Calculated properties

Formula  Symmetry  System  Theory  Share of the lattice thermal conductivity that is tunnelling between modes at 300 K by the Boltzmann equation in r2SCAN, with one element's mass changed [%]  Share of the heat-carrying phonons' scattering that is by four-phonon collisions at 300 K by the Boltzmann equation in r2SCAN, with one element's mass changed [%]  Free path beyond which half of the heat is carried at 300 K by the Boltzmann equation in r2SCAN, with one element's mass changed [nm]  Lattice thermal conductivity along a at 300 K by the Boltzmann equation in r2SCAN, with one element's mass changed [W/(m K)]  Lattice thermal conductivity along b at 300 K by the Boltzmann equation in r2SCAN, with one element's mass changed [W/(m K)]  Lattice thermal conductivity along c at 300 K by the Boltzmann equation in r2SCAN, with one element's mass changed [W/(m K)]
delafossite CuInO2  R-3m  temperature: 300, mass of: In, mass: 45.0  Boltzmann equation in r2SCAN, with In's mass set to 45  0.40  8.3  63.9  25.64  25.64  44.96
hexagonal gold scandium oxide AuScO2  P6_3/mmc  temperature: 300, mass of: Au, mass: 63.5  Boltzmann equation in r2SCAN, with Au's mass set to 63.5  1.14  13.0  101.4  17.33  17.33  33.16
NaSmMo2O8  I-4  temperature: 300, mass of: Na, mass: 6.9  Boltzmann equation in r2SCAN, with Na's mass set to 6.9  10.97  5.6  19.2  3.17  3.17  2.59
hexagonal magnesium molybdenum nitride MgMoN2  P6_3/mmc  temperature: 300, mass of: Mg, mass: 96.0  Boltzmann equation in r2SCAN, with Mg's mass set to 96  0.41  5.6  56.7  49.25  49.25  28.56